Simulation summary

compound & case & functional & remark & interfacial O–Ag contact density (O in the film, Ag in the electrode) [per nm²] & minimum distance between O in the film and Ag in the electrode [Å] & mean separation of film O and electrode Ag atoms in contact across the interface [Å] & interfacial Ti–Ag contact density (Ti in the film, Ag in the electrode) [per nm²] & minimum distance between Ti in the film and Ag in the electrode [Å] & mean separation of film Ti and electrode Ag atoms in contact across the interface [Å] \\
\hline
metal-ferroelectric-metal stack of (001)-oriented P4mm PbTiO3 and Ag(001) electrodes at zero bias & 16 cation planes thick, ending in TiO2 below and PbO above, fcc Ag strained to fit the film, abrupt single-domain model, polarized toward the top interface, reached by spontaneous reversal from the opposite polarity, at the interface that the polarization points away from & r2SCAN+rVV10 & not checked against measurements; the electrode is strained by up to 5.0%; the film reconstructed here & 13.3 & 2.24 & 2.24 & 26.6 & 3.21 & 3.22 \\